Simulation summary

r²SCAN predicts that rhombohedral Sc4Al3N7 (space group No. 166) has a unit-cell parameter a of 3.062 Å, a c-axis length of 52.14 Å, a calculated density of 4.222 g cm⁻³, a mean nearest-neighbour distance of 2.137 Å, a minimum distance from Al to its nearest neighbors of 2.095 Å and a longest Al–neighbour distance in the first coordination sphere of 2.096 Å.
rev-vdW-DF2 gives CrAlO2Cl2 (space group Pmm2) (+3% uniaxial strain along [010]) a maximum local spin moment of 2.815 μ_B, a strain energy E_s of 8.234 meV/atom and an axial stress under uniaxial loading (tensile positive) of 5.701 GPa.
SevenNet-l3i5+D3(BJ) (machine-learned potential) gives trigonal YScF6 (space group No. 164) a VRH shear modulus G of 43.00 GPa, a Young's modulus (Voigt–Reuss–Hill average) of 112.1 GPa, a C11 of 158.7 GPa, a C12 of 67.14 GPa, a C13 of 25.72 GPa and a C33 of 321.5 GPa.
TPSS gives hexagonal ScBN2 (space group No. 187) (remark: doubtful: it includes the strain energy of another functional's geometry) a formation energy from the elements of 0.14 eV/atom.